Calculations on tetragonal Ba₃Ti₂O₆ (I4/mmm) with HSE06 yield a computed energy gap of 0.0 eV. With HSE06, we obtain for NiPd(BO3)2 (R-3) a computed energy gap of 3.1 eV.